* Rb2RuCl5Br in I4mm, (100) surface, 10.6 Å film: r2SCAN meta-GGA (remark: doubtful: the reference from which the result counts may be unsound) surface energy per unit area 0.10 J m⁻²